DFT results

amorphous Si3N4 with 4.3 NH2 and 4.3 NH per nm², reaction N-[C3H7Cl2Si]* + HfCl4 → N-HfCl3* + [C3H7Cl2Si]Cl at a full inhibitor layer of trichloro(propyl)silane (bound by Si(nPr)Cl3 + H* → SiC3H7Cl2* + HCl; 2.6 per nm²), less one molecule per cell,, 1.16 nm² cell
functional: HSE06-D3(BJ)//r2SCAN+rVV10
remark: not checked against measurements; an unconfirmed saddle; its edge-sharing tetrahedra may be unusually reactive; one patch of a glass that a learned potential made; the slab has a lower form
E$_{TS}$ relative to the separated reactants: 0.66 eV
E$_{TS}$ − E$_{IS}$, with the adsorbed state as initial state (IS): 1.32 eV

amorphous SiBCN (hydrogen content 8 at.%, cell composition Si$_{28}$B$_{24}$N$_{54}$C$_{8}$H$_{10}$), reaction Si-N + H2O → Si-OH + H-N of one molecule with one Si-N bond, minimum over the sampled bonds of this type
functional: r2SCAN+rVV10
remark: barely checked against measurements; the glass is a bond-switching model; this glass's gap and easiest reactions may be those of defects; probably about 0.2 eV too low, to judge by coupled cluster on molecules; the molecule may have easier ways to react
transition-state energy relative to the gas-phase molecule and pristine glass: -0.65 eV

bare Mo(110), reaction Ru(PhEt)(Et-chd) → C16H21Ru* + H* (by C-H scission; Ru(PhEt)(Et-chd) = (1-ethyl-1,4-cyclohexadiene)(ethylbenzene)ruthenium), 1.12 nm² cell
functional: RPBE//r2SCAN+rVV10
remark: r2SCAN+rVV10 missed its lab check on barriers; crowded by its periodic images
E$_{TS}$ relative to the separated reactants: -0.70 eV

bare Cu(111), reaction Hf(OtBu)4 → C16H35HfO4* + H* (by C-H scission; Hf(OtBu)4 = tetrakis(tert-butoxo)hafnium) at a full inhibitor layer of ethanol (bound by EtOH → C2H5O* + ½ H2; 4.7 per nm²), 1.48 nm² cell
functional: rev-vdW-DF2//r2SCAN+rVV10
remark: not checked against measurements; an unconfirmed saddle; the inhibitors move aside, over an unknown barrier
E$_{TS}$ relative to the separated reactants: 1.17 eV
E$_{TS}$ − E$_{IS}$, with the adsorbed state as initial state (IS): 1.90 eV
change in transition-state energy on inhibition, inhibited minus uninhibited, most favourable site on each surface: 0.70 eV

bare ruthenium(0001), reaction [C4H9S]* + RuCp2 → C5H5* + [C4H9S]Ru(C5H5) (RuCp2 = bis(cyclopentadienyl)ruthenium) at a full inhibitor layer of butanethiol (bound by BuSH → C4H9S* + ½ H2; 5.7 per nm²), less one molecule per cell,, 1.57 nm² of surface per supercell
functional: rev-vdW-DF2//r2SCAN+rVV10
remark: not checked against measurements; includes a rearrangement of the surface; the top may be a constrained point on the way into the layer
E$_{TS}$ relative to the separated reactants: 2.40 eV

methylated amorphous SiO$_{2}$ with 2.8 Si-CH$_{3}$/nm² and 1.4 OH/nm² (model of SiOCH), reaction C-H* + RuO4 → C-(RuO4·H)* at a full inhibitor layer of butyltrihydroxysilane (bound by Si(nBu)(OH)3 → SiC4H11O3* + H*; 2.8 per nm²), less one molecule per cell,, 1.45 nm² of surface per supercell
functional: HSE06-D3(BJ)//r2SCAN+rVV10
remark: not checked against measurements; its electronic state is in doubt; one patch of a glass that a learned potential made; the slab may have a lower form
E$_{TS}$ relative to the separated reactants: 0.49 eV
E$_{TS}$ − E$_{IS}$, with the adsorbed state as initial state (IS): 1.31 eV
change in transition-state energy on inhibition, inhibited minus uninhibited, most favourable site on each surface: -0.11 eV

bare TiN(100), reaction MoOCl4 → MoOCl3* + Cl* at a full inhibitor layer of aniline (bound by aniline → C6H6N* + ½ H2; 4.5 per nm²), 1.78 nm² cell
functional: optB88-vdW//r2SCAN+rVV10
remark: not checked against measurements; an unconfirmed saddle; the top may be a constrained point on the way into the layer
E$_{TS}$ relative to the separated reactants: -0.33 eV
change in transition-state energy on inhibition, inhibited minus uninhibited, most favourable site on each surface: 4.43 eV

amorphous HfO2 with 6.7 OH per nm², reaction O-[C3H9Si]* + Hf(NMe2)4 → O-Hf(NMe2)3* + [C3H9Si]NMe2 (Hf(NMe2)4 = tetrakis(dimethylamido)hafnium) at a full inhibitor layer of hexamethyldisilazane (bound by SiMe3(NHSiMe3) + H* → SiC3H9* + SiC3H11N; 2.5 per nm²), 1.19 nm² cell
functional: rev-vdW-DF2//r2SCAN+rVV10
remark: not checked against measurements; an unconfirmed saddle; one patch of a glass that a learned potential made; other bonds change too
E$_{TS}$ relative to the separated reactants: 1.06 eV
E$_{TS}$ − E$_{IS}$, with the adsorbed state as initial state (IS): 1.75 eV

amorphous Al$_{2}$O$_{3}$ surface bearing 7.2 OH groups per nm², reaction [C5H5N]* + Mo(CO)6 → [C5H5N]Mo(CO)5* + CO at a full inhibitor layer of pyridine (bound by pyridine → pyridine*; 0.9 per nm²), 1.11 nm² of surface per supercell
functional: r2SCAN+rVV10
remark: not checked against measurements; from a constrained structure, not a true saddle; one patch of a glass that a learned potential made; the slab has a lower form
E$_{TS}$ relative to the separated reactants: 1.40 eV
E$_{TS}$ − E$_{IS}$, with the adsorbed state as initial state (IS): 2.29 eV

bare W(110), reaction [C4H10O3P]H* + Hf(NEtMe)4 → [C4H10O3P]Hf(NEtMe)3* + HNEtMe (Hf(NEtMe)4 = tetrakis(ethylmethylamido)hafnium) at a full inhibitor layer of butylphosphonic acid (bound by BuPO3H2 → PC4H10O3* + ½ H2; 5.4 per nm²), less one molecule per cell,, 1.48 nm² cell
functional: rev-vdW-DF2//r2SCAN+rVV10
remark: not checked against measurements; a higher saddle may lie on the way; an unconfirmed saddle; the reference layer relaxed to a lower form
E$_{TS}$ relative to the separated reactants: 0.54 eV
E$_{TS}$ − E$_{IS}$, with the adsorbed state as initial state (IS): 1.15 eV

organosilicate glass (SiCOH) with one methyl group to each Si (modelled as Si22C22O33H66), reaction Si-O + H2O → Si-OH + H-O of one molecule with one Si-O bond, at one 1.62 Å bond picked for a low transition state, with the attacked Si bonded to 3 O and 1 C, and the leaving O to 2 Si at an angle of 152° to the bond
functional: PBE0-D3(BJ) on r2SCAN+rVV10 geometries
remark: barely checked against measurements; the glass is a bond-switching model; probably about 0.2 eV too low, to judge by coupled cluster on molecules
transition-state energy relative to the gas-phase molecule and pristine glass: 1.12 eV
barrier to reaction from the molecule's energetically most favourable state beside the bond: 1.26 eV

silicon-rich hydrogenated amorphous silicon nitride (SiN:H) with 13% H (modelled as Si52N56H16), reaction Si-H + H2O → Si-OH + H2 of one molecule with one Si-H bond, at one 1.48 Å bond picked as typical, with the attacked Si bonded to 1 H, 2 N and 1 Si, and the leaving H to 1 Si
functional: rev-vdW-DF2 on r2SCAN+rVV10 geometries
remark: barely checked against measurements; the glass is a bond-switching model; probably about 0.2 eV too low, to judge by coupled cluster on molecules
transition-state energy relative to the gas-phase molecule and pristine glass: 1.35 eV
barrier to reaction from the molecule's energetically most favourable state beside the bond: 1.39 eV

amorphous MoO$_{3}$ slab with a surface OH density of 4.1 per nm², modeling the native oxide on molybdenum, reaction [C2H5O]* + Hf(NMe2)4 → NMe2* + [C2H5O]Hf(NMe2)3 (Hf(NMe2)4 = tetrakis(dimethylamido)hafnium) at a full inhibitor layer of ethanol (bound by EtOH + OH* → C2H5O* + H2O; 3.4 per nm²), 1.46 nm² of surface per supercell
functional: r2SCAN+rVV10
remark: not checked against measurements; from a constrained structure, not a true saddle; one patch of a glass that a learned potential made
E$_{TS}$ relative to the separated reactants: -1.53 eV
E$_{TS}$ − E$_{IS}$, with the adsorbed state as initial state (IS): 0.35 eV